{"compound": "single Rh adatom on suspended monolayer 1H (trigonal prismatic) MoS₂ with one Mo site occupied by Nb", "system": "transition-state structure for through-plane migration across the sheet", "method": "r2SCAN+rVV10", "shortest Rh–Nb distance d_min [angstrom]": 2.97, "sheet deformation energy [eV]": 6.49}